{"compound": "α-PbF2", "space_group": "Pnma", "system": "(010) surface, 9.6 Å film", "method": "r2SCAN meta-GGA", "mean distance to the nearest neighbour [Å]": 2.378, "distance between the film's outermost nuclei [Å]": 7.673, "shortest distance between two atoms [Å]": 2.272}
{"compound": "trigonal Si2CGe", "space_group": "P3m1, trigonal", "system": "(11-20) face, d_slab = 10.3 Å", "method": "GGA-PBEsol", "mean distance to the nearest neighbour [Å]": 2.016, "distance between the film's outermost nuclei [Å]": 10.29, "shortest distance between two atoms [Å]": 1.828}
{"compound": "hexagonal Mg2PCl", "space_group": "P-6m2, hexagonal", "system": "(11-20) face, d_slab = 13.4 Å", "method": "r2SCAN meta-GGA", "mean distance to the nearest neighbour [Å]": 2.540, "distance between the film's outermost nuclei [Å]": 11.68, "shortest distance between two atoms [Å]": 2.445}
{"compound": "Si7C", "system": "nanosheet", "method": "GGA-PBEsol", "mean distance to the nearest neighbour [Å]": 2.014, "height between the outermost atoms [Å]": 0.000, "lattice constant a [Å]": 7.356, "mean distance from C to its 3 nearest neighbours [Å]": 1.854, "mean distance from Si to its 3 nearest neighbours [Å]": 2.172}
{"compound": "Cu3Au-type ZrIr3", "system": "(111) face, d_slab = 4.6 Å", "method": "GGA-PBE", "mean distance to the nearest neighbour [Å]": 2.688, "distance between the film's outermost nuclei [Å]": 2.425, "shortest distance between two atoms [Å]": 2.676}
{"compound": "monoclinic Ga4Al2Sb3As3", "space_group": "Cm, monoclinic", "system": "(010) face, d_slab = 18.8 Å", "method": "GGA-PBEsol", "mean distance to the nearest neighbour [Å]": 2.505, "distance between the film's outermost nuclei [Å]": 17.69, "shortest distance between two atoms [Å]": 2.434}
{"compound": "monoclinic FeCo3", "space_group": "P2/m, monoclinic", "system": "(001) face, d_slab = 8.1 Å", "method": "GGA-PBEsol", "mean distance to the nearest neighbour [Å]": 2.428, "distance between the film's outermost nuclei [Å]": 6.055, "shortest distance between two atoms [Å]": 2.414}
{"compound": "hexagonal RbZnBr3", "space_group": "P63/mmc, hexagonal", "system": "(10-10) face, d_slab = 6.4 Å", "method": "GGA-PBEsol", "mean distance to the nearest neighbour [Å]": 2.752, "distance between the film's outermost nuclei [Å]": 4.010, "shortest distance between two atoms [Å]": 2.550}
{"compound": "monoclinic indium monoselenide", "system": "nanosheet, 1 monolayer", "method": "PBE+D3(BJ)", "mean distance to the nearest neighbour [Å]": 2.665, "height between the outermost atoms [Å]": 3.427, "lattice constant a [Å]": 4.031, "lattice constant b [Å]": 11.09}
{"compound": "monoclinic ordered In0.5Al0.5P0.25As0.75", "space_group": "Cm, monoclinic", "system": "(010) face, d_slab = 10.2 Å", "method": "DFT-LDA", "mean distance to the nearest neighbour [Å]": 2.435, "distance between the film's outermost nuclei [Å]": 8.970, "shortest distance between two atoms [Å]": 2.324}
{"compound": "Mg2CdZnO4", "space_group": "P3m1", "system": "(11-20) surface, 6.6 Å film", "method": "GGA-PBEsol", "mean distance to the nearest neighbour [Å]": 1.941, "distance between the film's outermost nuclei [Å]": 5.590, "shortest distance between two atoms [Å]": 1.855}
{"compound": "rhombohedral LaCo2Ge", "space_group": "R-3m, rhombohedral", "system": "(11-20) face, d_slab = 4.0 Å", "method": "DFT-LDA", "mean distance to the nearest neighbour [Å]": 2.278, "distance between the film's outermost nuclei [Å]": 2.864, "shortest distance between two atoms [Å]": 2.263}
{"compound": "FeSe", "space_group": "P4/nmm", "system": "sheet, 3 layers", "method": "rev-vdW-DF2", "remark": "doubtful", "mean distance to the nearest neighbour [Å]": 2.299, "height between the outermost atoms [Å]": 13.81, "mean spacing of the layers [Å]": 5.502}
{"compound": "orthorhombic WGeSi", "space_group": "Cmcm, orthorhombic", "system": "(001) face, d_slab = 7.0 Å", "method": "GGA-PBE", "mean distance to the nearest neighbour [Å]": 2.545, "distance between the film's outermost nuclei [Å]": 5.298, "shortest distance between two atoms [Å]": 2.499}
{"compound": "orthorhombic iron monoboride (FeB)", "space_group": "Pnma, orthorhombic", "system": "(001) face, d_slab = 4.0 Å", "method": "GGA-PBEsol", "mean distance to the nearest neighbour [Å]": 1.862, "distance between the film's outermost nuclei [Å]": 2.855, "shortest distance between two atoms [Å]": 1.678}
{"compound": "hexagonal tantalum nitride (TaN)", "space_group": "P-62m, hexagonal", "system": "(10-10) face, d_slab = 12.1 Å", "method": "GGA-PBE", "mean distance to the nearest neighbour [Å]": 2.090, "distance between the film's outermost nuclei [Å]": 10.20, "shortest distance between two atoms [Å]": 2.048}
{"compound": "Si5C2Ge3", "space_group": "I-4m2", "system": "(100) surface, 5.4 Å film", "method": "GGA-PBE", "mean distance to the nearest neighbour [Å]": 2.120, "distance between the film's outermost nuclei [Å]": 4.739, "shortest distance between two atoms [Å]": 1.876}
{"compound": "monoclinic ordered In0.8Al0.2P0.6Sb0.4", "space_group": "Cm, monoclinic", "system": "(010) face, d_slab = 4.3 Å", "method": "GGA-PBEsol", "mean distance to the nearest neighbour [Å]": 2.489, "distance between the film's outermost nuclei [Å]": 3.354, "shortest distance between two atoms [Å]": 2.297}
{"compound": "CaCuP", "space_group": "P63/mmc", "system": "(11-20) surface, 6.1 Å film", "method": "GGA-PBE", "mean distance to the nearest neighbour [Å]": 2.473, "distance between the film's outermost nuclei [Å]": 4.254, "shortest distance between two atoms [Å]": 2.250}
{"compound": "orthorhombic NbMnP", "space_group": "Pnma, orthorhombic", "system": "(010) face, d_slab = 7.1 Å", "method": "GGA-PBEsol", "mean distance to the nearest neighbour [Å]": 2.371, "distance between the film's outermost nuclei [Å]": 5.498, "shortest distance between two atoms [Å]": 2.255}
{"compound": "trititanium pentoxide (Ti3O5)", "system": "(001)-cut slab, approximately 10 Å thick, with Hf on the outermost Ti sites", "method": "GGA-PBEsol", "mean distance to the nearest neighbour [Å]": 1.912, "height between the outermost atoms [Å]": 9.829, "distance from a replaced site to the nearest atom of the rest of the film [Å]": 1.883}
{"compound": "tetragonal Cd2MgSe3", "space_group": "I-4m2, tetragonal", "system": "(100) face, d_slab = 8.6 Å", "method": "GGA-PBEsol", "mean distance to the nearest neighbour [Å]": 2.564, "distance between the film's outermost nuclei [Å]": 6.856, "shortest distance between two atoms [Å]": 2.517}
{"compound": "ordered W0.5Mo0.5Te1.75Se0.25", "system": "nanosheet", "method": "GGA-PBEsol", "mean distance to the nearest neighbour [Å]": 2.661, "height between the outermost atoms [Å]": 4.139, "lattice constant a [Å]": 6.766, "lattice constant b [Å]": 12.49, "mean distance from Te to its 3 nearest neighbours [Å]": 2.751, "mean distance from Se to its 3 nearest neighbours [Å]": 2.510}
{"compound": "C40 tantalum disilicide", "system": "(0001) face, d_slab = 8.7 Å", "method": "GGA-PBEsol", "mean distance to the nearest neighbour [Å]": 2.577, "distance between the film's outermost nuclei [Å]": 6.714, "shortest distance between two atoms [Å]": 2.527}